Compound; Symmetry; Theory; a-axis lattice constant [Å]; Cell parameter along the b axis [Å]; Unit cell dimension c [Å]; Crystal density [g/cm^3]; Average nearest-neighbour interatomic distance [Å]
orthorhombic Cd3S2Se; No. 71; GGA-PBEsol; 3.862; 5.486; 11.62; 6.477; 2.695